According to HISS, the (110) facet of Rb2TeO2F4 in No. 12 (15.6 Å thin film) has an ionisation energy of 7.70 eV. At the r2SCAN+D3(BJ)-ATM level, the (010) facet of SrRhZn in No. 62 (9.0 Å thin film) shows a mean density of states in a window of roughly ±0.2 eV centred on EF of 0.393 states/eV per atom. At the r2SCAN+D3(BJ)-ATM level, the (010) surface of Sr2ScBiO6 in P21/c (8.7 Å film) shows an E_surf of 1.44 J/m². According to HSE06 hybrid DFT, a neutral Cu-on-Se antisite (next to 2 Cu and 2 Pd) in PdCu2Se4 in Imma (28-atom cell, from the pure elements) (remark: doubtful: it includes the strain energy of another functional's geometry) has a ΔEf of 0.98 eV. At the DFT (PBEsol) level, the (10-10) facet of YPd2Sn in No. 194 (3.9 Å thin film) shows an E_surf of 1.68 J/m². At the r2SCAN meta-GGA level, the (010) surface of Mn2SbVO6 in P21/c (5.4 Å film) (remark: not the ground state) shows an EA of 4.20 eV. According to r2SCAN meta-GGA, the (010) surface of CrAu8Ag2 in P-1 (9.8 Å film) (remark: not the ground state) has an electron work function of 4.86 eV. At the r2SCAN meta-GGA level, the (110) facet of Pd2Ni in No. 71 (10.8 Å thin film) shows an E_surf of 1.47 J/m².